With RPBE//rev-vdW-DF2, we obtain for TiCl4 (space group P21/c) (remark: not checked against measurements; has imaginary modes) a harmonic enthalpy of formation at 298 K (from solid Ti and Cl2 gas at 1 bar) of -1.568 eV/atom.

Calculations on gaseous HfI4 (name: hafnium tetraiodide) with r²SCAN-D4//ωB97X-D3(BJ) (remark: not checked against measurements; probably a little low, as the bonds to iodine come out too short) yield a vertical electron affinity of 1.19 eV and an anion vertical detachment energy of 1.89 eV.

Calculations on a C atom (bonded to H, N and C) of intact adsorbed pyrrole on hydroxylated (1̄11) face of monoclinic-phase HfO₂ bearing 2.3 terminal and 2.3 bridging OH groups per square nanometer (coverage 0.76 per nm²) with HSE06 ΔSCF on r²SCAN+rVV10 geometries (remark: not checked against measurements) yield a core-level C 1s binding-energy shift (relative to C bonded to H, N and C in gaseous pyrrole) of -0.42 eV.

Calculations on an ordered monolayer of the carboxylic acid C9H18O2 (R-COOH → RCOO* + ½ H2, R = octyl) on bare TiN(100) (3.2 molecules per nm², 2 per cell) with rev-vdW-DF2 (remark: this kind of calculation missed its lab check) yield a monolayer thickness (from the uncoated surface's top atom to the molecules', not counting H) of 8.9 Å.

With r2SCAN meta-GGA, we obtain for a Ga atom (bonded to 5 O; 3.16 Å from the defect) at an O vacancy holding one H (charge +1; as H on metal; the missing O was bonded to 3 In and 1 Ga; nearest metals In at 2.2 Å, In at 2.3 Å, Zn at 2.8 Å, In at 2.8 Å and Ga at 3.3 Å) in amorphous mixed oxide of indium, gallium and zinc in the atomic proportions 4:1:1 (remark: not checked against measurements; a learned potential made the glass; without the cell's charged background, about 0.2 eV higher per unit of positive charge; with the core hole its sign may differ) an initial-state Ga 1s binding-energy shift (relative to its element's mean in the defect-free film) of 0.29 eV and an initial-state Ga 1s binding-energy shift (relative to the same atom without the defect) of 0.04 eV.

Calculations on the reaction SiH4(g) → SiH3* + H* (dissociative adsorption) at the two atoms of one dimer (bare Ge and bare Ge) on clean 2×1-reconstructed Si(001) with two top layers of Ge (2.36 nm² cell) with transition-state theory on r²SCAN+rVV10 (remark: this method missed its lab check on barriers) yield a log10 of the rate constant of crossing the barrier in s⁻¹ (from the adsorbed state, 800 °C) of 9.1.

Calculations on the ligand transfer F* + SiHCl(CH3)2 → Cl* + SiHF(CH3)2, which hands Cl to a top Al atom (originally bonded to 2 O and 2 F) on fluorinated α-Al2O3(0001), with 10.2 F per nm² (1.37 nm² cell) with RPBE//r²SCAN+rVV10 (remark: r2SCAN+rVV10 missed its lab check on barriers; the starting site has a lower form) yield an activation barrier (from the adsorbed state) of 0.50 eV, a transition-state energy (relative to the separated reactants) of 0.64 eV, a reverse barrier (from the adsorbed products) of 0.44 eV and an overall barrier (largest rise from any state to a later one, desorption included) of 0.64 eV.

Calculations on the reaction 1/2 [Al(N(CH3)2)3]2(g) + RhCp(CO)2(g) → RhAl(s) + CpH(g) + 3 CH3NCH2(g) + 2 CO(g) + H2(g) with RPBE//rev-vdW-DF2 (remark: this method missed its lab check, putting depositions too far uphill) yield an electronic reaction energy of 3.15 eV, a reaction free energy with each gas at 1 bar (200 °C) of -1.48 eV, a reaction free energy with each gas at 1 bar (300 °C) of -2.31 eV and a reaction free energy with each gas at 1 bar (400 °C) of -3.15 eV.

With r²SCAN+rVV10//rev-vdW-DF2, we obtain for the decomposition of surface-bound RuO₄ to surface-bound RuO₃ and O on Ru(0001) already carrying 5.9 O adatoms per nm² (1.02 nm² cell) (remark: the same calculation in rev-vdW-DF2 missed its lab check on clean surfaces' barriers; no saddle was found on the path) an energy of the proposed path's top relative to the gas-phase reactant of -4.13 eV.

Calculations on the transition state of the gas-phase reaction Hf(CH3O)(MeCp)2(CH3) + HOSiH2OSiH2OH → Hf(OSiH2OSiH2OH)(CH3O)(MeCp)2 + CH4 (singlet path; second reactant: a molecular model of a pair of neighbouring silanols; surface modeled: silica) with ωB97X-D3(BJ) yield a Hf-C distance (breaking bond) of 2.52 Å, a Hf-C Mayer bond order (breaking bond) of 0.74, a H-O distance (breaking bond) of 1.06 Å, a H-O Mayer bond order (breaking bond) of 0.58, a Hf-O distance (forming bond) of 2.31 Å and a Hf-O Mayer bond order (forming bond) of 0.38.

Calculations on the adsorbed product of the step N-H* + AlMe3 → N-AlMe2* + CH4 on β-Si3N4(0001) with 6.0 NH2 and 6.0 NH per nm² (coverage 0.67 per nm²) with r²SCAN on r²SCAN+rVV10 geometries (remark: the product may have lower forms) yield a shift of the vacuum level by the adsorbate (relative to the adsorbate-free surface) of 0.42 eV.

With PBE0-D3(BJ)//ωB97X-D3(BJ), we obtain for the gas-phase dissociative electron attachment e⁻ + GeH2I → GeHI⁻ + H (remark: not checked against measurements) a thermochemical threshold energy at 0 K of 0.36 eV.

With r²SCAN with semicore states, we obtain for a Zn atom (bonded to 4 O at 1.90 to 2.18 Å) in amorphous In-Zn oxide (In:Zn = 1:3) (defect-free, quenched sample 3) (remark: such values missed their lab check; a learned potential made the glass) a quadrupole coupling C_Q of ⁶⁷Zn of 28.9 MHz.

Calculations on the reaction of HF₂⁻(aq) with the low-k SiOCH model cluster SiF₃-CH₃ that cleaves the Si–C bond (4 further explicit waters, etchant at 1 mol/L, associative path) with r²SCAN-D4/SMD//B3LYP-D4 (remark: this method missed its lab check) yield a Gibbs energy barrier at 25 °C (largest rise from the reactants or any minimum reached first) of 94.3 kJ/mol and a log10 of the Eyring rate per bond in s⁻¹ (25 °C, 1 mol/L of etchant) of -3.7.

Calculations on gaseous SnMe3(CF3) (name: trimethyl(trifluoromethyl)tin) with ωB97M-V//ωB97X-D3(BJ) yield a C 2p share of the orbital emptied by vertical ionization of 39 %, a F 2p share of the orbital emptied by vertical ionization of 26 %, a Sn 5p share of the orbital emptied by vertical ionization of 18 %, a C 2s share of the orbital emptied by vertical ionization of 10 %, a H 1s share of the orbital emptied by vertical ionization of 4 % and a root-mean-square radius of the orbital emptied by vertical ionization of 2.0 Å.

Calculations on an O atom (bonded to 2 Ga and 1 Zn; 3.92 Å from the defect) at interstitial H (charge +1; as a hydroxyl; nearest metals Zn at 2.2 Å, Zn at 2.4 Å, Zn at 2.5 Å, Ga at 2.7 Å and Zn at 2.9 Å) in a-Ga-Zn-O (cation ratio Ga:Zn = 2:1) with r2SCAN meta-GGA (remark: such values missed their lab check; a learned potential made the glass) yield a quadrupole coupling C_Q of ¹⁷O of 4.85 MHz and a field-gradient asymmetry η of 0.83.